Computed values

Formula  Symmetry  System  Functional  Remark  Result
molybdenum  Im-3m, #229  Sn substituting for Mo at the unstable stacking fault for 1/2[11-1] slip on (112)  PBEsol on r2SCAN geometries  not checked against measurements  ΔE_seg (site adjacent to the fault plane, nearest position, negative = segregation favored) -0.791 eV
bare TiN(100)  -  trichloro(cyclopentadienyl)hafnium adsorbed, 1.16 nm² cell  r2SCAN+rVV10  -  nearest-neighbor distance from the molecule's Hf to surface N 2.13 Å; nearest-neighbor distance from the molecule's Cl to surface Ti 2.51 Å; Δd_max(Hf–Cl)/d_0 upon adsorption 9 %; net QTAIM (Bader) charge of the adsorbed species -0.52 e
monoclinic HfO2  P21/c  Pd on Hf's site, net spin 1 μB at charge -1 and 0 μB at charge -2, in a metastable form at charge -2  r²SCAN  a lower electronic state was found; such barriers missed their lab check, and real ones can be far lower  classical electron capture barrier at charge -1 from the configuration coordinate diagram 0.19 eV; activation barrier for capture of an electron at charge -1, Marcus model 0.16 eV
otherwise unpassivated Si(001)-2×1 surface  -  band of the Ge-Si stretch of SiH bonded to Ge and two Si (mixed with the motion of the slab's own bonds; one mode per cell) at the reacting site after the step SiH2* → SiH* + H* (bridging neighbouring atoms of two dimers in one row (Si and Ge)), 2.4 nm² cell  r2SCAN+rVV10  the product may have lower forms; less sure, as it couples to atoms that were held  contrib. of named motion to band 38 %